{"formula": "Sr2ZrTiO6", "sg": "No. 87", "case": "N_O (6-fold site), dopant: N, 16.7%", "xc": "PBEsol", "total magnetic moment per cell [μ_B]": 1, "maximum local spin moment [μ_B]": 0.537}
{"formula": "ordered Zr0.5Ti0.5O2 (001)", "sg": "No. 13", "case": "film 10.2 angstroms in thickness", "xc": "WC", "conduction band minimum below the vacuum level [eV]": 3.6}
{"formula": "orthorhombic RuB2", "xc": "optB88-vdW", "mean density of states in a window of roughly ±0.2 eV centred on EF [states/eV per atom]": 0.213}
{"formula": "ordered ZnS0.5Se0.5", "sg": "No. 31", "xc": "PBEsol", "calculated maximum gap around the Fermi energy [eV]": 1.528, "calculated energy gap between occupied and unoccupied states [eV]": 1.528}
{"formula": "AgCuAu2Sn2", "sg": "No. 63", "xc": "PBE", "mean density of states in a window of roughly ±0.4 eV centred on EF [states/eV per atom]": 0.338}
{"formula": "GaAl5N6", "sg": "Cm", "case": "C substituting for N (site 6 of 6), 8.33% C", "xc": "PBE", "cell length a [Å]": 16.47, "lattice constant b [Å]": 3.155, "lattice parameter c [Å]": 5.065, "avg. dopant–NN distance (4 neighbors) [Å]": 1.969, "ΔV_atom/V_atom [%]": 1.380}
{"formula": "BiSbV2O8", "sg": "P422", "xc": "HSE06", "calculated band gap [eV]": 1.5}
{"formula": "Cr3Si-type Mo3Al", "case": "Ge_Al, sublattice concentration 1/8", "xc": "RPBE", "mean density of states in a window of roughly ±0.4 eV centred on EF [states/eV per atom]": 0.468}